Simulation summary

When W2ReCo in Cmcm is calculated with r2SCAN, the V/N is 15 Å³ per atom.
When FePO3F in Cmc21 is calculated with r²SCAN+U, the V/N is 12 Å³ per atom.
When NaAu3Zn2 in P6/mmm, no. 191 is calculated with PBE, the V/N is 20 Å³ per atom.
We ran r2SCAN on Zr2V3Ga in P63/mmc, no. 194 and found that its V/N is 17 Å³ per atom.